Simulation summary

titanium hafnium niobium carbide (TiHf4NbC6) (space group P3m1), substitutional P impurity at the C site (P_C) (site 1 of 6), 1 in 24 by HSE06 hybrid DFT (remark: doubtful) → DOS within ~0.4 eV of E_F 0.145 states/eV per atom
Fe6Pt3PdNi2 (space group P4/mmm) by r2SCAN meta-GGA → DOS within ~0.4 eV of E_F 0.635 states/eV per atom, spin polarization near E_F -54.96 %, highest spin moment of any atom 3.129 μB
calcium yttrium palladium silicide (CaYPd5Si2) (space group P4/mmm), neutral native Pd interstitial (Pd_i), 36-atom cell by HSE06 hybrid DFT → DOS within ~0.4 eV of E_F 0.333 states/eV per atom
RhCu3 intermetallic (space group I4/mmm), substitutional Li impurity at the Cu site (Li_Cu) (site 1 of 2), 1 in 24 by r2SCAN meta-GGA → DOS within ~0.4 eV of E_F 0.785 states/eV per atom
ordered TaSi1.5Ge0.5 (space group Amm2) by DFT (PBEsol) → DOS within ~0.4 eV of E_F 0.279 states/eV per atom, maximum zone-centre phonon frequency ω_max of the modelled cell 339.0 cm⁻¹, mixing energy relative to TaGe2 and TaSi2 in the I4/mmm structure 14.17 meV/atom
CsCl-type InRh, substitutional Ta impurity at the Rh site (Ta_Rh), 12.5% Ta by DFT-LDA → DOS within ~0.4 eV of E_F 0.661 states/eV per atom
calcium iridium platinum silicide (Ca2IrPt3Si4) (space group C222), substitutional Ti impurity at the Ca site (Ti_Ca), 1 in 6 by vdW-DF-C09 → DOS within ~0.4 eV of E_F 0.412 states/eV per atom
CaRu4Sn6 intermetallic (space group I-42m), substitutional Bi impurity at the Sn site (Bi_Sn) (site 1 of 2), 1 in 18 by r2SCAN meta-GGA → DOS within ~0.4 eV of E_F 0.569 states/eV per atom